Calculated properties

We ran HSE06 on r2SCAN geometries on an O atom (bonded to 4 In at 2.16 to 2.23 Å) (the higher in coupling of 2 such) in a-InGaZnO (In:Ga:Zn = 10:1:1) (non-defective cell, melt-quench realization 2) (remark: such values missed their lab check; a learned potential made the glass) and found that its quadrupole coupling C_Q of ¹⁷O is 1.76 MHz.

When SiI3N(C(CH3)(NCH(CH3)2))(CH(CH3)2) adsorbed on the (110) surface of CoSi2 terminated by both Co and Si is calculated with detailed balance with unit sticking on r2SCAN+rVV10//rev-vdW-DF2 (remark: the same calculation in rev-vdW-DF2 missed its lab check on binding energies; a lower, chelated state may have been missed), the log10 of the desorption rate constant in s⁻¹ (200 °C) is 9.4, the log10 of the desorption rate constant in s⁻¹ (300 °C) is 11.0 and the log10 of the desorption rate constant in s⁻¹ (400 °C) is 12.1.

When the reaction [C2H3O2]* + Hf(MeCp)2Me(OMe) → Me* + [C2H3O2]Hf(MeCp)2(OMe) (Hf(MeCp)2Me(OMe) = methoxo(methyl)bis(methylcyclopentadienyl)hafnium) at a full inhibitor layer of acetic acid (bound by AcOH + NH2* → C2H3O2* + NH3; 4.3 per nm²) on amorphous Si3N4, surface groups: 4.3 NH2/nm² + 4.3 NH/nm² (1.16 nm² supercell) is calculated with rev-vdW-DF2//r2SCAN+rVV10 (remark: not checked against measurements; its edge-sharing tetrahedra may be unusually reactive; one patch of a glass that a learned potential made; the separated products may be too high; the slab has a lower form), the reaction energy (from the separated reactants to the separated products) is -0.52 eV.

We ran LAK on r2SCAN geometries on an O atom (bonded to 3 Ga; 3.87 Å from the defect) at interstitial H (charge -1; as H on metal; nearest metals Ga at 1.5 Å, Ga at 2.1 Å, In at 2.8 Å, Ga at 2.8 Å and In at 2.9 Å) in amorphous In-Ga mixed oxide with a molar In-to-Ga ratio of 1:2 (remark: such values missed their lab check; a learned potential made the glass; usually not the lowest form at this charge) and found that its quadrupole coupling C_Q of ¹⁷O is 5.33 MHz.

We ran ωB97M-V/SMD//B3LYP-D4 on the H3PO4-facilitated splitting of the Si–N linkage of SiF3-N(SiH3)2 (a molecular model of silicon nitride) by water in aqueous media (1 M etchant, 3 more waters treated explicitly, associative channel, distinct from the lowest-lying path found) (remark: this method missed its lab check; ωB97M-V's Si-N barriers are far below those from measured etch rates) and found that its Gibbs energy barrier at 25 °C (largest rise from the reactants or any minimum reached first) is 51.4 kJ/mol.

When the point defect Ir_In in zinc-blende InP (F-43m) is calculated with DFT-HSE06 (remark: spin-orbit coupling matters here, and is left out; less sure for a partly filled d or f shell), the transition level above valence band (+1/0) is 0.71 eV, the transition level below conduction band (+1/0) is 0.70 eV, the transition level above valence band (0/-1) is 1.08 eV and the transition level below conduction band (0/-1) is 0.34 eV.

We ran HISS on oxygen vacancy (V_O) in amorphous indium gallium zinc oxide with In:Ga:Zn = 1:3:6 (remark: a learned potential made the glass; not checked against measurements; some of its traps are shallow in r2SCAN, and may ionise in a larger cell) and found that its standard deviation over sites of the transition level (+2/0) is 0.37 eV, its standard deviation over sites of the transition level (+2/0, after any downhill hop at each charge) is 0.36 eV and its standard deviation over sites of the transition level (+2/0, with both charges kept at one site) is 0.35 eV.

When the point defect Ta_Si in TiSi2 (Fddd) (chemical potentials bounded by the elemental phases or spontaneous vacancy formation, competing compounds not considered) is calculated with RPBE on r2SCAN geometries (remark: not checked against measurements), the solution energy (Ti-rich, Ta from bulk Ta) is 0.71 eV and the solution energy (Si-rich, Ta from bulk Ta) is 1.48 eV.

We ran ωB97X-D3(BJ) on gaseous WO2F2⁺ (doublet, cation of: difluorodioxotungsten) and found that its zero-point energy is 0.269 eV, its lowest harmonic wavenumber is 185 cm-1 and its highest harmonic wavenumber is 1047 cm-1.

We ran r2SCAN molecular dynamics on one impact of a neutral 14.3 eV Xe atom on pristine Pt(111) (approach at 45° from perpendicular, extrapolated incoming path passing two first-layer Pt atoms at 1.09 and 1.00 Å, target temperature 0 K) (remark: not checked against measurements; one trajectory, not a mean) and found that its number of the slab's bonds left broken is 0.00.

We ran r2SCAN+rVV10 on restructured pre-fluorinated w-ZnO(10-10) carrying F, after O-to-F exchange of 1.5 O nm⁻² at 2 F per O removed (1.34 nm² surface cell) (remark: a rebuilt layer, which a real surface needn't reach; from a provisional projection) and found that its mean ICOHP of the intact back bonds to F, O before the modification (surface Zn bonded to 1 F of the added atoms) is -1.70 eV and its mean ICOHP of the intact back bonds to F, O after the modification (surface Zn bonded to 1 F of the added atoms) is -1.65 eV.

We ran ωB97M-V/C-PCM//B3LYP-D4 on the aqueous cleavage of the Si-Si bond of Si(SiH3)(NH2)(OH)-SiH3 (a cluster model of silicon with nitrogen) by OH⁻ (3 further explicit waters, etchant at 1 mol/L, associative path) (remark: this method missed its lab check; the change with temperature is unreliable) and found that its log10 of the Eyring rate per bond in s⁻¹ (80 °C, 1 mol/L of etchant) is 5.6.

When rutile TiO2 with 2 Ti replaced by La and 1 oxygen vacancy in a supercell of 8 formula units (single-domain (110) film at 0 K, biaxial strain of 0%, lowest-energy atomic arrangement found, space group P1, ideal rutile basis with a ≤ b, constant-strain values) is calculated with DFT (LDA) (remark: the same calculation in r2SCAN+rVV10 missed its lab check; the rutile cell is partly reconstructed; for one orientation of the dopants; undoped rutile TiO2 comes out much too soft), the lowest principal static permittivity is 13.3, the middle principal static permittivity is 25.2 and the highest principal static permittivity is 30.1.

When a Si atom (bonded to 3 C, and to O of the surface) of intact adsorbed SiMe3Cl on amorphous InGaZnO4 bearing 6.9 OH groups per square nanometer (adsorption density 0.86 nm⁻²) is calculated with PBEsol ΔSCF on r2SCAN+rVV10 geometries (remark: not checked against measurements; one small patch, and a learned potential made the glass; the surface is metastable, as it has a lower form; partly dissociated, with a bond stretched by over 18%; at best metastable, as a reacted form is lower), the core-level Si 2p3/2 binding-energy shift (relative to Si bonded to 3 C and Cl in gaseous SiMe3Cl) is -1.23 eV.

We ran r2SCAN molecular dynamics on one impact of a neutral 25 eV Ar atom on Si(100)-(2×1), with one Br on each dimer atom (incident along the normal, aimed at a point 0.1 Å from the highest atom, which is Br, on a line that passes 0.10 Å from Br 2.1 Å above the top and 0.70 Å from Si at the top, slab at 0 K, depths below the host's highest atom, negative above it) (remark: one trajectory, not a mean) and found that its depth of the projectile (at 48.8 fs) is -4.20 Å.

When a single Ru adatom on Ru(0001) with Sn in a quarter of its top layer is calculated with DFT-PBEsol (remark: the same calculation in r2SCAN+rVV10 missed its lab check on metal adatoms; functionals disagree on its spin; the added element's arrangement is assumed), the adsorption energy from the free atom (negative if bound) is -5.775 eV.

When the isolated neutral Cr–Pt diatomic system (lowest state found, E(AB) − E(A) − E(B)) is calculated with scalar-relativistic PBE0 (remark: not checked against measurements; lacks spin-orbit coupling, which matters here), the interaction energy (1 Å apart) is 144.4 eV, the interaction energy (1.1 Å apart) is 87.69 eV, the interaction energy (1.2 Å apart) is 53.47 eV, the interaction energy (1.3 Å apart) is 32.27 eV, the interaction energy (1.4 Å apart) is 19.26 eV and the interaction energy (1.5 Å apart) is 11.01 eV.

We ran r2SCAN+rVV10 on the reaction RuCp2 → C10H9Ru* + H* (dissociative adsorption) on Ir(111), with a quarter layer of O in fcc hollows (2×2) (1.02 nm² surface cell) (remark: not checked against measurements) and found that its reaction energy (from the separated reactants to the product) is -1.31 eV and its reaction energy (from the separated reactants to the product, at the best site found) is -1.40 eV.

We ran transition-state theory on HSE06-D3(BJ)//r2SCAN+rVV10 on the reaction OH* + CF3C2H4SH → C3H4F3S* + H2O on amorphous Al2O3 surface bearing 7.2 OH groups per nm² (supercell area 1.11 nm², p_gas = 10 Pa) (remark: not checked against measurements; one patch of a glass that a learned potential made; the slab has a lower form) and found that its Arrhenius activation energy of desorption of the gaseous product (250 °C) is 0.73 eV and its log10 of the rate constant of desorption of the gaseous product in s⁻¹ (250 °C) is 8.6.

When the etch step (*O)Si(CH3)3 + HCl(g) + H2O(g) → (*O)SiCl(CH3)2 + CH4(g) + H2O(g) (HCl replacing CH3, with H2O as the proton's relay) on α-cristobalite SiO2(101) surface with 2.4 trimethylsiloxy groups/nm² and 2.4 OH/nm² (1.63 nm² surface cell) is calculated with transition-state theory on r2SCAN+rVV10 (remark: this method missed its lab check on barriers; a higher saddle may lie on the way), the log10 of the rate constant of crossing the barrier in s⁻¹ (from the adsorbed state, 25 °C) is -25.0, the log10 of the rate constant of crossing the barrier in s⁻¹ (from the adsorbed state, 250 °C) is -8.9 and the log10 of the rate constant of crossing the barrier in s⁻¹ (from the adsorbed state, 600 °C) is -0.3.

We ran DFT-r2SCAN on non-polar orthorhombic (Pbcn) HfO2 with Fe on 18.8% of the cation sites and compensating vacancies on 4.69% of the O sites (stress-free, one quasi-random Hf26Fe6O61 cell) (remark: not checked against measurements) and found that its shortest edge of the pseudocubic cell is 4.867 Å, its middle edge of the pseudocubic cell is 5.198 Å and its longest edge of the pseudocubic cell is 5.709 Å.

We ran B2GP-PLYP-D3(BJ)//ωB97X-D3(BJ) on the dissociative (e,2e) reaction of gas-phase RhF6 leading to neutral RhF5 and the F⁺ ion (remark: not checked against measurements) and found that its thermochemical threshold energy at 0 K is 19.54 eV.

When the noncentrosymmetric orthorhombic Pca2₁ polymorph of HfO2 ((001) film, +3% biaxial strain, single domain, axis 1 = long axis, axis 3 ∥ P (fluorite reference)) is calculated with r2SCAN+rVV10 (remark: not checked against measurements), the elastic constant C11 is 168 GPa, the elastic constant C22 is 366 GPa, the elastic constant C33 is 350 GPa, the elastic constant C23 is 100 GPa, the elastic constant C13 is 40 GPa and the elastic constant C12 is 32 GPa.

When the reactant complex of the gas-phase ligand exchange Ni(tmeda)Cl2 + AlH3 → NiH(tmeda)Cl + AlH2Cl (triplet; tmeda: tetramethylethylenediamine) is calculated with r2SCAN-D4//ωB97X-D3(BJ) (remark: not checked against measurements), the enthalpy at 298 K relative to the separated reactants is -101.2 kJ/mol.

When the MnP-type NiSi (110) twin boundary with Cl in place of Si (segregant areal density 2.94 nm^-2) is calculated with PBEsol + Landauer transport (remark: the same calculation in r2SCAN missed its lab check on pure metals' clean boundaries), the specific resistance added to the clean boundary's is 0.67 fΩ m², the specific resistance is 1.82 fΩ m², the mean electron reflection probability is 52.8 % and the Landauer conductance per area is 0.2907 ×10¹⁵ S/m².

When the gas-phase dissociative ionization e⁻ + GeH3(CF3) → GeH2(CF3)⁺ + H + 2 e⁻ is calculated with r2SCAN-D4//ωB97X-D3(BJ) (remark: not checked against measurements), the thermochemical threshold energy at 0 K is 12.00 eV.

When the point defect H_i in 4H-SiC (total magnetic moment 0 μB for q = +1 and 1 μB for q = 0) is calculated with DFT-r2SCAN (remark: a lower electronic state was found; one charge is never the lowest (negative U); one vibration describes it poorly; from an extrapolated curve; such values missed their lab check), the Huang Rhys factor (charge 0, from the geometry of charge +1) is 19.

When Ca-V co-doped wurtzite AlN with 33.3% Ca and 16.7% V on the cation sites (fully relaxed Al24Ca16V8N48 supercell, one special quasi-random structure) is calculated with DFT-HSE06, the static permittivity perpendicular to c (at fixed strain) is 13.58 and the static permittivity along c (at fixed strain) is 13.81.

When an O atom (bonded to 4 Zn; 3.32 Å from the defect) at an O vacancy (charge +2; the missing O was bonded to 4 Zn; nearest metals Zn at 2.3 Å, Zn at 2.7 Å, Zn at 2.8 Å, Zn at 3.4 Å and Zn at 3.7 Å) in amorphous Ga-Zn mixed oxide with a molar Ga-to-Zn ratio of 1:5 is calculated with HSE06 on r2SCAN geometries (remark: such values missed their lab check; a learned potential made the glass), the quadrupole coupling C_Q of ¹⁷O is 2.19 MHz.

When the gas-phase reaction Sc(nPr)Cl2 → ScCl2 + nPr is calculated with r2SCAN-D4//PBE0-D3(BJ) (remark: not checked against measurements), the bond dissociation enthalpy at 298 K is 270.2 kJ/mol.

When the gas-phase reaction Ta(N(CH3)2)5 → Ta(N(CH3)2)4 + N(CH3)2 is calculated with r2SCAN+rVV10//PBE0-D3(BJ) (remark: not checked against measurements), the reaction enthalpy at 298 K is 276.9 kJ/mol.

We ran optB86b-vdW on r2SCAN geometries on the point defect Al_W in WSi2 (I4/mmm) (remark: not checked against measurements; may not be converged with the cell's size) and found that its solution energy (against bulk Al and bulk W) is 3.14 eV.